Calculated properties

When CaN2 (C2/c) is calculated with r2SCAN meta-GGA, the volume is 13 Å³/atom.

We ran r2SCAN meta-GGA on YbGa3 (Pm-3m) and found that its resistivity at 300 K of a square wire 8 nm wide in r2SCAN is 30.5 μΩ cm.

We ran evGW0 on NaSbSe2 (R-3m) and found that its theoretical band gap is 1.3 eV. Experiment gives NaSbSe2 (Fm-3m) a band gap of 1.3 eV (298 K, approximate).

When SrZnBr4 (I-42m) is calculated with r2SCAN+rVV10, the theoretical band gap is 4.1 eV.

When Ir2As (Fm-3m) is calculated with r2SCAN meta-GGA, the energy of formation is 0.0 eV/atom.

We ran r2SCAN meta-GGA on Dy3BiGe3S12 (P1) (remark: 4f levels left out) and found that its theoretical band gap is 2.1 eV.

When Ba2CdH6 (Fm-3m) (gap: own, wavelength: 589, thickness: 500) is calculated with r2SCAN with independent particles and LDA's gap, the electronic permittivity by independent particles is 6.04.

We ran r2SCAN meta-GGA on Sr2ZnWN4 (I-4) and found that its energy of formation is -0.9 eV/atom.

When SbO(PO4) (C2/c) is calculated with r2SCAN+rVV10, the energy of formation is -2.0 eV/atom.

When LiBi2Sb (P4/mmm) is calculated with r2SCAN+rVV10, the least plasma energy over polarisations is 7.54 eV, the share of sunlight that a flat surface absorbs is 7 %, the plasmonic quality −ε1/ε2 at 1064 nm is 2.19, the reflectance at 1064 nm is 92 %, the transmittance of daylight through a film 10 nm thick is 27 % and the contrast of the reflectance between polarisations at 1064 nm is 16 points.

When Be2Al2S5 (P1) is calculated with r2SCAN meta-GGA, the volume is 18 Å³/atom.

We ran r2SCAN+rVV10 on BaGeP2S6 (P21) and found that its lowest optical vibration at Γ is 50 cm⁻¹, its highest vibration at Γ, with the longitudinal shift is 625 cm⁻¹ and its least principal static permittivity is 9.24.

We ran r2SCAN meta-GGA on Ba3(PO4)2 (R-3m) and found that its net moment is 0.0 μB/atom.

We ran r2SCAN+rVV10 on RbInSn2F6 (Fm-3m) and found that its energy of formation is -2.3 eV/atom.

When AlPS4 (P-42c) is calculated with HSE06 hybrid DFT, the theoretical band gap is 3.5 eV.

We ran r2SCAN meta-GGA on Pd2Au (Pnma) and found that its density is 14.40 g/cm³, its energy above competing phases is 7 meV/atom, its cohesive energy is 3.94 eV/atom and its states at Fermi level is 1.01 per eV per atom.